1. rhombohedral CdS3Se3Zn5 (space group R3), neutral V_S defect (site 2 of 3), 24-atom cell, from the pure elements: PET-OMAD-S (machine-learned potential) defect formation energy 3.64 eV
2. orthorhombic Mo4Nb6TaTi (space group Immm): MACE-MPA-0 (machine-learned potential) transverse speed of sound in a polycrystal 2.087 km/s, elastic Debye temperature 273.4 K